Calculated properties

We ran DFT-r2SCAN on rhombohedral ScCaSe₂ in R-3m, No. 166 and found that its phonon-limited basal-plane resistivity at 300 K is 28.14 μΩ cm, its c-axis ρe-ph at 300 K is 40.15 μΩ cm, its electron-phonon mass enhancement parameter λ is 0.322 and its 300 K electron mean free path is 5.742 nm.
When monoclinic Ni₄Ti₂ZrHfGe₄ in Pm, No. 6 is calculated with DFT (LDA), the harmonic mean of the directional hole effective masses is 0.735 m₀.
We ran DFT-r2SCAN on trigonal LiScSe₂ in P-3m1, No. 164 and found that its me* is 0.64 m₀.
We ran DFT (LDA) on trigonal Zn₂Cd₆SSe₇ in P3m1, No. 156 and found that its calculated E_gap is 0.51 eV.
When orthorhombic TaRb₃Se₂Po₂ in Fmm2, No. 42 is calculated with r²SCAN+D3(BJ)-ATM, the ΔEf is -1.03 eV per atom.
We ran DFT-r2SCAN on monoclinic SnCaK₂GeS₄ in Cm, No. 8 (remark: doubtful: the cell and its end members may not have kept one structure) and found that its energy relative to the composition-weighted average of K₂CaSn₂S₄ and K₂CaGe₂S₄ in their C2/m forms is 1.928 meV/atom.
We ran DFT-PBEsol on HgLaScCd in F-43m and found that its stiffness matrix element C44 is 24.88 GPa, its VRH Poisson's ratio is 0.385, its polycrystalline longitudinal sound velocity is 3.228 km/s, its polycrystalline transverse sound velocity is 1.395 km/s and its Debye temperature from elastic constants is 160.2 K.
When orthorhombic Ni₂LaCaSi₄ in Amm2, No. 38 (under an applied pressure of 2 GPa) is calculated with DFT-PBEsol, the mean atomic volume is 16.7 Å³/atom.
When orthorhombic Si₃Ge₂Sn in Imm2, No. 44 is calculated with DFT (LDA), the lowest optical phonon frequency at Γ (imaginary shown as negative) is 74.97 cm-1.
We ran DFT-HSE06 on hexagonal Al₅Mg in P-62m, No. 189 (lattice parameters set to MgGa₅ values) and found that its calculated E_gap is 0.00 eV.
We ran DFT-HSE06 on rhombohedral Al₂Ga₃PAs₄ in R3m, No. 160 (-0.8% axial strain in the [11-20] direction) and found that its lowest optical phonon frequency at Γ (imaginary shown as negative) is 48.94 cm-1.
When LiBSiS4 in I-4 is calculated with PET-OMAD-S (machine-learned potential), the isotropic shear modulus μ (Hill approximation) is 22.20 GPa, the E_VRH is 57.31 GPa, the stiffness matrix element C11 is 77.48 GPa, the stiffness matrix element C12 is 16.19 GPa, the stiffness matrix element C13 is 40.48 GPa and the stiffness matrix element C33 is 63.35 GPa.
We ran DFT-HSE06 on hexagonal SnCu₆Ge in P-6m2, No. 187 and found that its mean atomic volume is 13.7 Å³/atom.
When CaTiPd2 in P4/mmm is calculated with DFT-r2SCAN, the ρ_calc is 6.696 g cm⁻³, the mean distance to the closest neighbouring atom is 2.800 Å, the lattice parameter along the a axis is 3.236 Å, the lattice constant c is 7.125 Å and the average distance from the Pd site to its 5 nearest neighbors is 2.710 Å.
When trigonal RhCdTlCl₆ in P312, No. 149 (biaxial ε∥ = -0.5%, (10-10) plane) is calculated with DFT-HSE06, the calculated direct gap Eg,dir is 3.400 eV, the E_strain is 0.130 meV/atom and the avg. in-plane stress (+ = tension) is -0.143 GPa.
We ran DFT-PBEsol on monoclinic NiCo₇Ti₄ in P2/m, No. 10 and found that its DOS within ~0.4 eV of EF is 1.382 states/eV per atom.